Computed values

formula & symmetry & system & functional & remark & result \\
\hline
RbCsHCl & R3m, #160 & - & TASK & - & electron effective mass 0.61 m_0 \\
SrGeN2 & P21/c & neutral N vacancy (3-fold site), 32-atom cell & ωB97X & doubtful & calculated max. energy gap near E$_F$ 5.843 eV \\
MgNa$_4$Si$_2$Se$_6$ & C2, #5 & neutral point defect V$_{\mathrm{Na}}$ (site 3 of 4), 26-atom cell, from the pure elements & DFT-PBEsol & - & formation energy E$_f$ 2.83 eV \\
Ti$_3$VC$_3$N & R3m, #160 & - & DFT-PBEsol & - & K$_0$ 291 GPa \\
dicobalt carbide & Pnnm, #58 & point defect Sb$_{\mathrm{Co}}$, 1 in 16 & DFT (r2SCAN) & - & DOS within ~0.4 eV of E$_F$ 0.785 states/eV per atom \\
strontium molybdate & P2$_1$/c, #14 & point defect Ta$_{\mathrm{Mo}}$, 1 in 4 & AM05 & - & net spin magnetic moment per cell 1 μ_B; largest local spin magnetic moment μ$_{spin}$ 0.557 μ_B \\
Ca2Au3Al4Si2 & Cmmm & (110) surface, 12.2 Å film & DFT (r2SCAN) & - & γ$_{surf}$ 1.11 J m-2 \\
(10-11) Ni$_3$Pd$_2$ surface & R-3m, #166 & 6.8 Å film & r2SCAN+rVV10 & doubtful: it includes the strain energy of another functional's geometry & γ$_{surf}$ 2.20 J m-2 \\
(10-10) CoFe$_3$Ta$_2$ surface & P6$_3$/mmc, #194 & 8.1 Å film & DFT-PBEsol & - & γ$_{surf}$ 3.30 J m-2 \\
Sn$_3$Ag$_5$Pd$_4$ & P3m1, #156 & point defect Bi$_{\mathrm{Sn}}$ (next to 6 Ag and 6 Sn), 1 in 12 & r2SCAN+rVV10 & doubtful & energy of substitution 0.32 eV \\
TiNbSi & P-62m & (10-10) surface, 17.6 Å film & DFT (LDA) & - & DOS within ~0.2 eV of E$_F$ 0.744 states/eV per atom \\
luzonite Cu$_3$AsS$_4$ & - & point defect Bi$_{\mathrm{S}}$, 1 in 16 & r2SCAN+SOC & - & DOS within ~0.4 eV of E$_F$ 0.266 states/eV per atom \\
(101) Hf$_3$Ge$_2$ surface & P4/mbm, #127 & 9.7 Å film & optB88-vdW & - & DOS within ~0.2 eV of E$_F$ 0.802 states/eV per atom \\
Ni$_5$Pd$_4$Fe$_4$ & I4/m, #87 & - & EAM (force field) & - & VRH shear modulus G 43.40 GPa; polycrystalline Young's modulus (Hill) 118.8 GPa; c$_{11}$ 184.2 GPa; c$_{12}$ 124.3 GPa; c$_{13}$ 140.5 GPa; c$_{33}$ 175.7 GPa \\
(11-20) CuAuZr surface & P-6m2, #187 & 6.7 Å film & MACE-MPA-0 (machine-learned potential) & - & γ$_{surf}$ 1.55 J m-2 \\
SnBi$_2$SrO$_6$ & R3, #146 & neutral point defect V$_{\mathrm{Bi}}$ (site 1 of 2), 30-atom cell & DFT (r2SCAN) & - & average nearest-neighbor outward relaxation at the defect site 0.203 Å; maximum host-atom displacement 0.738 Å \\
rubidium hexabromotellurate & I4/m, #87 & - & hybrid DFT (HSE06) & - & lattice parameter along the a axis 7.724 Å; cell parameter along the c axis 11.19 Å; density ρ 3.869 g/cm3; average nearest-neighbor distance 2.913 Å; closest atom–atom distance 2.700 Å \\
Nb2CoPtGe2 & Pmc21 & - & SevenNet-l3i5 (machine-learned potential) & - & atomic volume 15.3 Å³ per atom \\
(11-20) Cu$_2$MgCaP$_2$ surface & P-3m1, #164 & 7.9 Å film & DFT (r2SCAN) & - & γ$_{surf}$ 0.94 J m-2 \\
Sc2C & P-3m1 & Na substituting for Sc, 1 in 18 & DFT (r2SCAN) & - & energy of substitution 2.37 eV \\
Cs3Ag3AsP & R3m & - & DFT (LDA) & - & calculated E$_{gap}$ 1.39 eV \\
ZrS$_2$Br$_2$ & C2/m, #12 & - & DFT (LDA) & doubtful: it includes the strain energy of another functional's geometry & E$_{form}$ -1.58 eV per atom \\
Hg2Zn4S5Se & P3m1 & - & DFT (r2SCAN) & - & calculated max. energy gap near E$_F$ 1.066 eV; calculated gap between the highest occupied and lowest unoccupied levels 1.066 eV \\
Ga$_4$Zn$_3$PtBa$_2$ & P-4m2, #115 & neutral point defect Ba$_{\mathrm{i}}$, 30-atom cell & DFT (r2SCAN) & - & DOS within ~0.4 eV of E$_F$ 0.467 states/eV per atom \\